Simulation summary

A neutral native S interstitial in Cd₂MgZnS₃Te in Pm, No. 6 (supercell of 32 atoms) was studied in DFT (r2SCAN), where its computed maximum gap around the Fermi energy equals 1.355 eV and its computed occupied-unoccupied gap equals 1.355 eV. Within hybrid DFT (HSE06), Au₂As₂P in C2/m, No. 12 is found to have a computed bandgap of 0.36 eV. Within hybrid DFT (HSE06), the (110) surface of tiemannite (mercuric selenide) (13.0 Å thin film) is found to have a computed bandgap of 0.96 eV. As measured, bulk HgSe (F-43m) has a band gap of 0.0 eV (zero-gap material). N-site O (next to 3 Si) in Ge₃Si₃N₈ in P-6, No. 174 (on 1 of 16 sublattice sites) was studied in DFT-PBEsol, where its substitution energy E_sub equals 0.49 eV. Cl-site Se in cesium silver indium chloride double perovskite (8.33% Se doping) was studied in SCAN, where its total magnetization of the cell equals 1 μB and its largest atomic spin magnetic moment equals 0.367 μB. Within MACE-MPA-0+D3(BJ) (machine-learned potential), Ge₃N₂O₃ in Cmcm, No. 63 is found to have a Debye temperature from elastic constants of 582.6 K. Within DFT-PBEsol, magnesium germanium arsenide (MgGeAs₂) in Pna2₁, No. 33 is found to have a volume of 24.7 Å³/atom. Within MACE-MPA-0+D3(BJ) (machine-learned potential), Zr3SnO8 in I-42m is found to have a volume of 11.6 Å³/atom. Within DFT (LDA), a neutral Sb vacancy in indium(III) antimonide (InSb) in P3m1, No. 156 (Sb-rich case, periodic cell with 36 atoms) (remark: doubtful: it includes the strain energy of another functional's geometry) is found to have an energy of formation of 2.59 eV. Within DFT-PBEsol, K₃NaTe₂O₆ in P-3, No. 147 is found to have a density ρ of 3.759 g/cm^3, a ⟨dNN⟩ of 2.147 Å, a cell parameter a of 6.110 Å, a cell parameter along the c axis of 6.717 Å, an average distance between K and its 6 nearest neighbours of 2.794 Å and an average distance between Na and its 6 nearest neighbours of 2.584 Å. Within PBE+D3(BJ), the (11-20) surface of Sn₂CGe in R3m, No. 160 (7.7 Å thin film) (remark: doubtful: it includes the strain energy of another functional's geometry) is found to have a surface energy per unit area of 0.73 J/m². Within DFT (r2SCAN), Ta₂AsP in Imm2, No. 44 is found to have an E_form of -0.82 eV per atom. Within DFT-PBEsol, In₃GaN₄ in R3m, No. 160 is found to have a cell parameter a of 3.439 Å and a cell parameter along the c axis of 33.87 Å. A neutral Hf vacancy in a sheet of HfZrPtS₆ (supercell of 36 atoms) was studied in DFT-PBE, where its CBM depth below vacuum equals 6.35 eV. The (100) surface of thorium diantimonide (ThSb₂) in P4/nmm, No. 129 (8.7 Å thin film) was studied in r2SCAN+rVV10, where its workfunction equals 4.96 eV. A two-dimensional crystal of molybdenum dibromide dioxide (MoO₂Br₂) in Cc, No. 9 (2-layer stack) was studied in HSE06@PBE, where its VBM depth below vacuum equals 7.61 eV.